Calculated properties

- (11-20) Co2FeNi4 surface (R-3m, no. 166), 6.1 Å film: GGA-PBEsol magnetic moment 1.31 μB per atom
- (110) F4InTi surface (P-43m, no. 215), 7.3 Å film: GGA-PBE magnetic moment 0.17 μB per atom
- (101) As2CaCo2 surface (I4/mmm, no. 139), 3.7 Å film: r2SCAN meta-GGA magnetic moment 0.58 μB per atom
- B20 MnSi: DFT-LDA magnetic moment 0.40 μB per atom; vs expt.: saturation moment per atom 0.2 μB (below Curie temperature)
- BiMn, slab cut parallel to the (10-10) plane, about 11 Å thick, with As for the outermost Bi: r2SCAN meta-GGA magnetic moment 1.91 μB per atom
- BrPV (P63mc, no. 186): PBE+D3(BJ) magnetic moment 0.15 μB per atom
- Br3Cr (R-3, no. 148): TPSS magnetic moment 0.75 μB per atom; vs expt.: saturation moment per atom 0.75 μB (extrapolated to 0 K)
- Ni (Fm-3m), (111) surface, 4.0 Å film: GGA-PBE magnetic moment 0.71 μB per atom
- L12 Fe3Pt (Pm-3m), (111) surface, 8.5 Å film: GGA-PBEsol magnetic moment 2.14 μB per atom
- 1T-CrTe2 (P-3m1, no. 164), two-dimensional structure, 2 layers: PW91 magnetic moment 0.83 μB per atom
- BrClH4MnO2 (Cm, no. 8): DFT-LDA magnetic moment 0.56 μB per atom
- (11-20) HgMnTe2 surface (R3m, no. 160), 4.5 Å film: GGA-PBEsol (remark: not the ground state) magnetic moment 1.25 μB per atom